Simulation summary

rev-vdW-DF2 predicts that an ordered monolayer of the carboxylic acid C11H5F17O2 (R-COOH → RCOO* + ½ H2, R = 1H,1H,2H,2H-perfluorodecyl) on bare NiAl(110) (3.46 molecules per nm², 2 per cell) (remark: this kind of calculation missed its lab check; such changes were mostly too negative) has an overlayer-induced change in work function ΔW of 0.09 eV.